Simulation summary

Formula	System	Theory	Remark	Dissociation energy at 0 K [eV]
gas-phase dissociation InCl2(hmds)⁺ → InCl(hmds) + Cl⁺	hmds: bis(trimethylsilyl)amido	ωB97M-V//ωB97X-D3(BJ)	not checked against measurements	8.58
the gas-phase dissociation FeCpMe(CO)2⁻ → FeCpMe(CO)⁻ + CO	-	ωB97M-V//ωB97X-D3(BJ)	not checked against measurements; the double hybrid and the other functionals disagree	0.37